Computed values

With DFT-r2SCAN, we obtain for Cd9ZnHg2S12 (space group Cm) an orientationally averaged effective hole mass (harmonic average) of 0.357 m_0 and a mixing energy relative to Cd3ZnS4 and Cd3HgS4 in the Cm structure of -3.018 meV/atom. Experiment gives MgO (Fm-3m) a band gap of 7.8 eV (direct). Calculations on wurtzite magnesium monoxide with HSE06@PBE yield a calculated smallest direct gap of 4.989 eV.